| Crystal | Case | Method | Remark | Result |
|---|---|---|---|---|
| reaction Ni(CH3N(CH3)CH2CHN(CH3)CH3)* → Ni* + CH3N(CH3)CH2CHN(CH3)CH3* on Ni-terminated δ-Ni2Si(100) (axes b < a < c) | - | RPBE//rev-vdW-DF2 | - | forward activation barrier from the adsorbed reactant 0.67 eV |
| bond scission of adsorbed CHOH that gives HCO* and H* on iridium (111) | - | r2SCAN+rVV10//rev-vdW-DF2 | the same calculation in rev-vdW-DF2 missed its lab check | forward activation barrier from the adsorbed reactant 0.44 eV |
| CH$_{3}$CH$_{2}$CH$_{2}$CH$_{2}$* → CH$_{3}$CH$_{2}$CH$_{2}$CH* + H* on the Al-terminated θ-CuAl$_{2}$(001) surface | - | rev-vdW-DF2 | this method missed its lab check | forward activation barrier from the adsorbed reactant 1.49 eV |
| cyclo[CH(SiCl)CHCHCHCH](ads) → Cp(ads) + SiCl(ads) on the mixed Ru/Si-terminated (110) surface of CsCl-structured RuSi | - | r2SCAN+rVV10//rev-vdW-DF2 | the same calculation in rev-vdW-DF2 missed its lab check | forward activation barrier from the adsorbed reactant 0.75 eV |
| the reaction HN(CH3)2* → N(CH3)2* + H* on N-terminated ε-TaN(10-11) | - | RPBE//rev-vdW-DF2 | - | forward activation barrier from the adsorbed reactant 0.88 eV; energy of the activated complex relative to the reactant in the gas phase -0.24 eV |
| the reaction MoO(C2H5)Cl3* → MoOCl3* + C2H5* on Mo(110) | - | RPBE//rev-vdW-DF2 | only an estimate, as no saddle converged | forward activation barrier from the adsorbed reactant 0.69 eV |
| reaction CH$_{3}$I(a) → CH$_{3}$(a) + I(a) on IrSi(011), Si termination, b < a < c axis convention | - | RPBE//rev-vdW-DF2 | - | forward activation barrier from the adsorbed reactant 0.67 eV; energy of the activated complex relative to the reactant in the gas phase 0.69 eV |
| reaction OH* → H* + O* on Si-terminated tetragonal MoSi2(112) precovered with 14.5 O per nm² | cell cross-section 1.24 nm^2 | RPBE//rev-vdW-DF2 | the surface itself rearranges; the layer rearranges into a lower form than its reference; the layer has a lower arrangement that the search missed; counts from the reactant's rearranged layer; the top may be too high, as its layer is in a higher form than the reactant's; may include a further rebuilding of the surface | forward activation barrier from the adsorbed reactant 1.42 eV |